First-principles data

compound & system & theory & remark & result \\
\hline
F/Si(111) at 1 ML coverage (one F atop each surface Si) & band of the Si-F stretch of F bonded to Si (one mode per cell), A_cell = 1.2 nm² & GGA-PBEsol & not checked against measurements; an idealized termination; rough, from few k-points & infrared intensity per cell, sum of the two in-plane polarizations 0.0 km/mol \\
alpha-cristobalite SiO2 (101) surface carrying 4.9 × 10¹⁴ single silanols/cm² & band of the Si-O stretch of OH bonded to Si (mixed with the bend of OH bonded to Si; motion of the slab's own bonds; the lower in wavenumber of 2 such; one mode per cell) at the reacting site after the step O-H* + MoOCl4 → O-MoOCl3* + HCl, A_cell = 1.6 nm² & r2SCAN+rVV10 & not checked against measurements; the product may have lower forms; less sure, as it couples to atoms that were held & IR band intensity per simulation cell (electric field along the surface normal) 9.4 km/mol \\